formula & symmetry & functional & average interband dielectric loss factor ε″ over the 800–2500 nm band \\
\hline
Bi$_2$Sc$_2$Sr$_2$S & I4/mmm & r2SCAN+rVV10 & 8.2 \\
Zr3N & R-3c & r2SCAN & 30 \\
Ir$_2$MoTi$_3$ & Cmmm & r2SCAN & 36 \\
Sn$_3$Pd$_2$IrSc$_3$ & P-62m & r2SCAN & 12 \\
Zn$_2$Ir$_4$MgGe & P4/mmm & r2SCAN & 13 \\
Hf2CuAu & P4mm & r2SCAN & 14 \\
Cu$_8$CaP$_4$ & I4/m & r2SCAN & 14 \\
BaMg4Ge2 & P42/mnm & r2SCAN & 25 \\